r2SCAN gives Cs2Al2Sb2O7 [P-3m1] a second-order elastic constant C11 of 133 GPa, a second-order elastic constant C12 of 51.8 GPa, a second-order elastic constant C13 of 16.9 GPa, a second-order elastic constant C33 of 45.6 GPa, a second-order elastic constant C44 of 13.2 GPa and a second-order elastic constant C14 of -3.5 GPa. r²SCAN+rVV10 gives Y5InTe4 [I4/m] a second-order elastic constant C11 of 135 GPa, a second-order elastic constant C12 of 33.0 GPa, a second-order elastic constant C13 of 16.0 GPa, a second-order elastic constant C33 of 165 GPa, a second-order elastic constant C44 of 21.7 GPa and a second-order elastic constant C66 of 37.0 GPa. r2SCAN gives Mn5Al [Cmmm] a second-order elastic constant C44 of 96.4 GPa, a second-order elastic constant C55 of 14.6 GPa and a second-order elastic constant C66 of 97.3 GPa. r2SCAN gives Mg3Ir2Al [Fd-3m] a second-order elastic constant C11 of 194 GPa, a second-order elastic constant C12 of 76.5 GPa and a second-order elastic constant C44 of 71.2 GPa. r2SCAN predicts that Ti4NbC4 [I4/m] has a second-order elastic constant C16 of 16.0 GPa. r2SCAN predicts that ordered Sr0.3Ca0.7 [C2/m] has a second-order elastic constant C46 of 0.1 GPa. r²SCAN+U gives Ag2ZnFeF7 [Imma] a second-order elastic constant C11 of 143 GPa, a second-order elastic constant C12 of 71.5 GPa, a second-order elastic constant C13 of 56.3 GPa, a second-order elastic constant C22 of 112 GPa, a second-order elastic constant C23 of 66.0 GPa and a second-order elastic constant C33 of 104 GPa. r2SCAN predicts that Pd3SbAs [C2/m] has a second-order elastic constant C46 of 8.5 GPa. r2SCAN predicts that Ca2WN3 [P-1] has a second-order elastic constant C44 of 49.7 GPa, a second-order elastic constant C55 of 24.9 GPa, a second-order elastic constant C66 of 50.5 GPa, a second-order elastic constant C14 of 3.4 GPa, a second-order elastic constant C15 of -3.2 GPa and a second-order elastic constant C16 of -7.6 GPa. r2SCAN predicts that Rb2(H3PO4)(SeO4) [Pc] has a second-order elastic constant C44 of 5.6 GPa, a second-order elastic constant C55 of 6.6 GPa, a second-order elastic constant C66 of 10.3 GPa, a second-order elastic constant C15 of 0.9 GPa, a second-order elastic constant C25 of -3.1 GPa and a second-order elastic constant C35 of 4.0 GPa. r²SCAN+U predicts that Ba3FeSbO7 [I4mm] has a second-order elastic constant C11 of 218 GPa, a second-order elastic constant C12 of 75.8 GPa, a second-order elastic constant C13 of 63.9 GPa, a second-order elastic constant C33 of 118 GPa, a second-order elastic constant C44 of 45.8 GPa and a second-order elastic constant C66 of 88.1 GPa. r2SCAN gives Ba6IrPdAu2 [R3] a second-order elastic constant C15 of -0.6 GPa. r2SCAN predicts that Hf4CuP [P4/mcc] has a second-order elastic constant C11 of 218 GPa, a second-order elastic constant C12 of 116 GPa, a second-order elastic constant C13 of 101 GPa, a second-order elastic constant C33 of 212 GPa, a second-order elastic constant C44 of 73.4 GPa and a second-order elastic constant C66 of 45.5 GPa. r2SCAN predicts that Y2ScSe3 [Immm] has a second-order elastic constant C44 of 19.7 GPa, a second-order elastic constant C55 of 89.6 GPa and a second-order elastic constant C66 of 20.7 GPa. r2SCAN predicts that TlBa2SbO6 [Fm-3m] has a second-order elastic constant C11 of 217 GPa, a second-order elastic constant C12 of 92.5 GPa and a second-order elastic constant C44 of 68.7 GPa. r²SCAN+rVV10 predicts that Cs2MgCl4 [Pnma] has a second-order elastic constant C11 of 33.3 GPa, a second-order elastic constant C12 of 10.3 GPa, a second-order elastic constant C13 of 10.0 GPa, a second-order elastic constant C22 of 27.0 GPa, a second-order elastic constant C23 of 7.5 GPa and a second-order elastic constant C33 of 20.9 GPa. r2SCAN predicts that Ag2F5 [P-1] has a second-order elastic constant C44 of 18.9 GPa, a second-order elastic constant C55 of 20.7 GPa, a second-order elastic constant C66 of 12.7 GPa, a second-order elastic constant C14 of -4.0 GPa, a second-order elastic constant C15 of -1.7 GPa and a second-order elastic constant C16 of -0.6 GPa. r2SCAN predicts that CaIn4 [Imma] has a second-order elastic constant C44 of 7.4 GPa, a second-order elastic constant C55 of 15.1 GPa and a second-order elastic constant C66 of 14.1 GPa. r2SCAN predicts that PtCu5 [Cmmm] has a second-order elastic constant C11 of 231 GPa, a second-order elastic constant C12 of 159 GPa, a second-order elastic constant C13 of 154 GPa, a second-order elastic constant C22 of 218 GPa, a second-order elastic constant C23 of 161 GPa and a second-order elastic constant C33 of 228 GPa. r2SCAN predicts that Y2MgCu2 [Cmmm] has a second-order elastic constant C44 of 14.4 GPa, a second-order elastic constant C55 of 30.1 GPa and a second-order elastic constant C66 of 42.5 GPa. r2SCAN gives SrCO3 (strontium carbonate) [P21/m] a second-order elastic constant C44 of 18.0 GPa, a second-order elastic constant C55 of 24.6 GPa, a second-order elastic constant C66 of 47.9 GPa, a second-order elastic constant C15 of 14.1 GPa, a second-order elastic constant C25 of 4.5 GPa and a second-order elastic constant C35 of 23.7 GPa. r2SCAN predicts that Na2MgCl4 [Pbam] has a second-order elastic constant C11 of 53.5 GPa, a second-order elastic constant C12 of 23.4 GPa, a second-order elastic constant C13 of 15.6 GPa, a second-order elastic constant C22 of 40.6 GPa, a second-order elastic constant C23 of 21.1 GPa and a second-order elastic constant C33 of 57.3 GPa. r²SCAN+rVV10 gives C14H6BiClN2O4 [P-1] a second-order elastic constant C44 of 11.8 GPa, a second-order elastic constant C55 of 11.5 GPa, a second-order elastic constant C66 of 11.1 GPa, a second-order elastic constant C14 of 1.7 GPa, a second-order elastic constant C15 of 2.0 GPa and a second-order elastic constant C16 of 1.7 GPa. r2SCAN predicts that Tm2SiO5 (thulium oxyorthosilicate) [P21/c] has a second-order elastic constant C44 of 77.6 GPa, a second-order elastic constant C55 of 27.0 GPa, a second-order elastic constant C66 of 66.7 GPa, a second-order elastic constant C15 of -25.9 GPa, a second-order elastic constant C25 of -3.5 GPa and a second-order elastic constant C35 of -40.9 GPa.